Relaxed structures from a DFT study of the reaction O-SiMe(NMe2)2* + H2O → O-SiMe(NMe2)(OH)* + HNMe2 (co-reactant's ligand exchange; following O-H* + SiMe(NMe2)3 → O-SiMe(NMe2)2* + HNMe2; the grafted Si is bonded to one O of the surface) on α-cristobalite SiO2(101) with 4.9 single silanols per nm²

They can include metastable forms, forms that only their symmetry keeps from distorting, and reference structures, such as a clean host or a free molecule. Many lattices were held, and may come from another functional. Learned potentials proposed many of the starting structures, and made any amorphous part.

A slab (3 C, 25 H, 1 N, 65 O and 33 Si atoms), relaxed in r2SCAN+rVV10 with the first 40 atoms held:
127
Lattice="12.8567 0 0 -2.0524 12.6918 0 0 0 25" pbc="T T F"
H 7.08 2.814 6
H 3.353 5.987 6
H -0.375 9.16 6
H 8.755 12.333 6
H 1.73 0.184 6.474
H 10.859 3.357 6.474
H 7.132 6.53 6.474
H 3.405 9.703 6.474
O 5.86 1.102 7.332
O 2.133 4.275 7.332
O 11.262 7.448 7.332
O 7.535 10.621 7.332
Si 6.589 2.542 7.355
Si 2.862 5.715 7.355
Si -0.866 8.888 7.355
Si 8.264 12.061 7.355
Si 2.254 0.295 7.843
O 9.267 0.518 7.774
Si 11.383 3.467 7.843
O 5.539 3.691 7.774
Si 7.656 6.64 7.843
O 1.812 6.864 7.774
Si 3.929 9.813 7.843
O 10.941 10.037 7.774
O 0 2.816 7.898
O 9.129 5.989 7.898
O 5.402 9.162 7.898
O 1.675 12.335 7.898
Si 5.232 0.017 8.345
O 2.383 1.84 8.29
Si 1.505 3.19 8.345
O 11.512 5.013 8.29
Si 10.634 6.363 8.345
O 7.785 8.186 8.29
Si 6.907 9.536 8.345
O 4.058 11.358 8.29
O 7.806 2.577 8.414
O 4.078 5.75 8.414
O 0.351 8.923 8.414
O 9.481 12.096 8.414
Si 9.109 1.723 8.848
Si 1.644 8.063 8.849
Si 10.782 11.239 8.85
O 10.409 2.679 8.864
Si 5.377 4.892 8.858
O 6.68 5.848 8.865
O 2.955 9.012 8.869
O -0.772 12.194 8.867
O 5.283 0.643 9.833
O 1.543 3.836 9.82
O 10.664 7.019 9.818
O 6.896 10.128 9.849
O 8.948 1.152 10.349
O 1.367 7.488 10.33
O 5.196 4.317 10.358
O 10.59 10.669 10.35
O 0.114 2.135 11.214
O 9.206 5.35 11.213
O 1.834 11.613 11.227
Si 4.632 0.359 11.279
Si 0.886 3.559 11.26
Si 10.009 6.754 11.261
Si 6.299 9.923 11.336
O 5.529 8.51 11.445
O 3.58 1.54 11.615
O -0.152 4.743 11.611
O 8.995 7.956 11.63
O 5.302 11.147 11.679
Si 1.935 7.626 11.839
Si 9.437 1.39 11.874
Si 5.671 4.505 11.9
O 3.398 6.962 11.886
Si -1.733 10.867 11.867
O 10.898 0.755 12.141
O 7.158 3.908 12.121
O -0.264 10.24 12.057
O 9.567 2.957 12.244
O 5.762 6.056 12.327
O 2.093 9.18 12.266
Si 1.284 10.572 12.347
O -1.625 12.427 12.269
O 5.768 0.383 12.431
Si 12.452 1.115 12.367
O 2.052 3.565 12.381
Si 8.697 4.313 12.358
O 11.177 6.755 12.379
Si 4.859 7.401 12.434
O 7.524 9.997 12.398
Si 3.361 2.684 12.743
Si -0.374 5.876 12.749
O 8.365 0.652 12.823
O 4.644 3.662 12.83
O 0.915 6.848 12.832
Si 8.824 9.106 12.751
O 10.107 10.077 12.843
Si 5.087 12.294 12.803
O -0.173 1.812 13.826
O 8.911 5.016 13.817
O 1.465 11.259 13.819
O 4.681 7.911 13.939
H 9.822 5.006 14.148
H 0.741 1.786 14.151
O 2.99 1.972 14.164
O -0.749 5.163 14.166
O 8.56 8.433 14.219
H 2.315 11.102 14.249
H 3.353 1.091 14.312
H -0.39 4.281 14.323
H 8.577 7.469 14.276
O 4.903 11.647 14.268
H 5.282 8.511 14.429
H 9.188 12.042 14.901
H 7.139 9.297 15.014
H 9.783 1.382 15.106
O 6.259 9.575 15.324
Si 5.834 11.147 15.547
H 8.133 1.184 15.703
H 8.662 10.557 15.713
C 8.6 11.646 15.742
N 7.228 12.106 15.682
C 9.165 0.853 15.845
H 9.086 11.978 16.67
H 9.493 1.171 16.845
H 3.799 10.586 16.819
C 4.678 11.215 16.985
H 4.329 12.237 17.161
H 5.171 10.867 17.896

A slab (3 C, 25 H, 1 N, 65 O and 33 Si atoms), relaxed in r2SCAN+rVV10 with the first 40 atoms held:
127
Lattice="12.8567 0 0 -2.0524 12.6918 0 0 0 25" pbc="T T F"
H 7.08 2.814 6
H 3.353 5.987 6
H -0.375 9.16 6
H 8.755 12.333 6
H 1.73 0.184 6.474
H 10.859 3.357 6.474
H 7.132 6.53 6.474
H 3.405 9.703 6.474
O 5.86 1.102 7.332
O 2.133 4.275 7.332
O 11.262 7.448 7.332
O 7.535 10.621 7.332
Si 6.589 2.542 7.355
Si 2.862 5.715 7.355
Si -0.866 8.888 7.355
Si 8.264 12.061 7.355
Si 2.254 0.294 7.843
O 9.266 0.518 7.774
Si 11.383 3.467 7.843
O 5.539 3.691 7.774
Si 7.656 6.64 7.843
O 1.812 6.864 7.774
Si 3.929 9.813 7.843
O 10.942 10.037 7.774
O 0 2.816 7.898
O 9.129 5.989 7.898
O 5.402 9.162 7.898
O 1.675 12.335 7.898
Si 5.232 0.017 8.345
O 2.383 1.84 8.29
Si 1.505 3.19 8.345
O 11.512 5.013 8.29
Si 10.634 6.363 8.345
O 7.785 8.186 8.29
Si 6.907 9.536 8.345
O 4.058 11.358 8.29
O 7.806 2.577 8.414
O 4.078 5.75 8.414
O 0.351 8.923 8.414
O 9.48 12.096 8.414
Si 9.109 1.722 8.849
O 10.41 2.677 8.865
Si 5.378 4.893 8.858
O 6.681 5.849 8.866
Si 1.646 8.066 8.851
O 2.956 9.014 8.87
Si 10.778 11.238 8.852
O -0.772 12.19 8.868
O 5.271 0.634 9.833
O 1.546 3.834 9.822
O 10.694 7.013 9.814
O 6.899 10.137 9.853
O 1.397 7.499 10.343
O 10.546 10.672 10.345
O 8.941 1.157 10.352
O 5.189 4.33 10.363
O 0.141 2.114 11.215
O 9.192 5.347 11.178
Si 10.001 6.75 11.237
Si 4.622 0.365 11.282
Si 0.89 3.55 11.263
Si 6.294 9.915 11.335
O 1.8 11.632 11.265
O 5.484 8.512 11.371
O 3.582 1.562 11.602
O -0.158 4.728 11.608
O 8.99 7.964 11.55
O 5.309 11.14 11.715
Si 9.441 1.399 11.874
Si 5.663 4.515 11.904
Si 1.906 7.649 11.87
Si 11.078 10.84 11.865
O 3.375 6.999 12.003
O -0.305 10.202 11.996
O 10.903 0.768 12.129
O 7.15 3.923 12.125
O 9.561 2.968 12.241
Si 8.693 4.325 12.339
O 5.752 6.071 12.333
O 2.047 9.197 12.325
O -1.644 12.397 12.283
O 5.783 0.415 12.405
Si 12.459 1.101 12.369
O 2.052 3.573 12.39
O 11.147 6.731 12.377
Si 4.877 7.428 12.415
O 7.478 9.905 12.44
Si 1.217 10.59 12.369
Si 3.362 2.689 12.746
Si -0.399 5.858 12.744
O 8.384 0.655 12.835
O 4.636 3.68 12.839
O 0.877 6.849 12.834
Si 8.806 9.031 12.758
O 10.059 10.053 12.842
Si 5.087 12.32 12.805
O -0.165 1.81 13.821
O 8.916 5.053 13.787
O 1.355 11.284 13.83
O 4.817 8.026 13.92
H 9.823 5.023 14.128
H 8.655 7.267 14.119
H 0.745 1.777 14.153
O 3.012 1.951 14.159
O -0.764 5.136 14.159
O 8.619 8.233 14.156
H 3.323 1.041 14.256
H -0.433 4.238 14.289
O 4.927 11.745 14.289
H 5.508 8.574 14.366
H 1.924 10.786 14.458
H 3.445 9.121 14.701
H 7.321 11.168 15.095
O 3.225 9.891 15.259
Si 4.537 10.837 15.575
N 5.897 9.795 15.835
H 7.999 9.729 15.869
C 7.199 10.469 15.926
H 3.184 12.521 16.739
H 6.529 8.012 16.756
H 4.782 8.297 16.82
C 5.759 8.781 16.885
H 7.307 11.025 16.87
C 4.081 11.941 16.978
H 4.884 12.65 17.196
H 5.875 9.207 17.892
H 3.873 11.367 17.885

A slab (3 C, 25 H, 1 N, 65 O and 33 Si atoms), relaxed in r2SCAN+rVV10 with the first 40 atoms held:
127
Lattice="12.8567 0 0 -2.0524 12.6918 0 0 0 25" pbc="T T F"
H 7.08 2.814 6
H 3.353 5.987 6
H -0.375 9.16 6
H 8.755 12.333 6
H 1.73 0.184 6.474
H 10.859 3.357 6.474
H 7.132 6.53 6.474
H 3.405 9.703 6.474
O 5.86 1.102 7.332
O 2.133 4.275 7.332
O 11.262 7.448 7.332
O 7.535 10.621 7.332
Si 6.589 2.542 7.355
Si 2.862 5.715 7.355
Si -0.866 8.888 7.355
Si 8.264 12.061 7.355
Si 2.254 0.295 7.843
O 9.267 0.518 7.774
Si 11.383 3.467 7.843
O 5.539 3.691 7.774
Si 7.656 6.64 7.843
O 1.812 6.864 7.774
Si 3.929 9.813 7.843
O 10.941 10.037 7.774
O 0 2.816 7.898
O 9.129 5.989 7.898
O 5.402 9.162 7.898
O 1.675 12.335 7.898
Si 5.232 0.017 8.345
O 2.383 1.84 8.29
Si 1.505 3.19 8.345
O 11.512 5.013 8.29
Si 10.634 6.363 8.345
O 7.785 8.186 8.29
Si 6.907 9.536 8.345
O 4.058 11.358 8.29
O 7.806 2.577 8.414
O 4.078 5.75 8.414
O 0.351 8.923 8.414
O 9.481 12.096 8.414
Si 9.111 1.722 8.847
Si 10.774 11.236 8.849
O 10.41 2.679 8.866
Si 5.378 4.891 8.854
O 6.68 5.848 8.866
Si 1.65 8.064 8.859
O 2.953 9.023 8.866
O -0.771 12.186 8.869
O 5.224 0.626 9.848
O 1.546 3.854 9.81
O 10.681 7.014 9.817
O 6.913 10.17 9.831
O 8.948 1.146 10.347
O 5.204 4.286 10.345
O 10.507 10.664 10.332
O 1.462 7.494 10.359
O 0.203 2.106 11.214
O 9.217 5.341 11.199
Si 4.636 0.395 11.329
Si 0.901 3.566 11.253
Si 10.012 6.751 11.254
O 5.5 8.523 11.305
Si 6.301 9.926 11.302
O 1.847 11.657 11.42
O -0.172 4.721 11.602
O 8.994 7.951 11.6
O 3.622 1.584 11.742
O 5.307 11.146 11.681
Si 11.084 10.814 11.836
Si 9.493 1.38 11.855
Si 5.712 4.511 11.87
Si 1.949 7.661 11.9
O -0.309 10.144 11.882
O 10.959 0.756 12.083
O 7.184 3.89 12.11
O 3.428 7.049 12.102
O 9.602 2.946 12.224
O 5.829 6.079 12.211
O -1.602 12.369 12.249
Si 8.726 4.298 12.343
O 2.041 9.21 12.346
O 5.864 0.47 12.405
Si 12.515 1.078 12.352
O 2.076 3.643 12.358
O 11.17 6.742 12.383
Si 4.967 7.435 12.392
O 7.49 9.953 12.394
Si 1.157 10.565 12.416
Si -0.379 5.859 12.74
O 8.461 0.62 12.837
Si 3.371 2.79 12.806
O 0.911 6.828 12.827
Si 8.79 9.065 12.76
O 10.079 10.04 12.841
Si 5.153 12.303 12.79
O 4.681 3.739 12.853
O -0.122 1.771 13.812
O 8.945 4.982 13.809
O 5.12 8.015 13.896
O 0.995 11.127 13.913
H 5.111 0.589 14.069
H 9.857 4.961 14.136
H 0.784 1.747 14.157
O -0.746 5.141 14.158
H 6.01 8.217 14.212
O 8.446 8.339 14.173
O 2.949 2.218 14.265
H -0.378 4.263 14.312
H 8.74 7.427 14.288
H 1.629 11.734 14.337
O 4.934 11.697 14.266
H 3.541 1.624 14.757
H 3.245 9.664 14.907
O 4.851 0.282 14.959
Si 4.151 12.205 15.624
H 7.536 1.533 15.851
C 3.14 9.669 15.993
H 2.075 9.569 16.239
H 3.671 8.788 16.372
C 7.189 0.765 16.549
N 3.706 10.883 16.565
H 8.07 0.325 17.023
H 6.596 1.267 17.317
C 3.671 10.898 18.014
H 4.224 10.041 18.421
H 2.641 10.84 18.391
H 4.124 11.809 18.409
